First-principles data

When orthorhombic Ga4PtMg (space group No. 63) is calculated with DFT (r2SCAN), the Fermi-level DOS including spin-orbit effects is 0.26 per eV per atom.
When orthorhombic SnLa3As (space group No. 62) is calculated with r²SCAN+rVV10, the Fermi-level DOS including spin-orbit effects is 0.67 per eV per atom.
When orthorhombic Ga2Sc5Te2 (space group No. 64) is calculated with DFT (r2SCAN), the Fermi-level DOS including spin-orbit effects is 0.43 per eV per atom.
When tetragonal Bi4PtRh3Sr2 (space group No. 115) is calculated with r²SCAN+rVV10, the Fermi-level DOS including spin-orbit effects is 0.61 per eV per atom.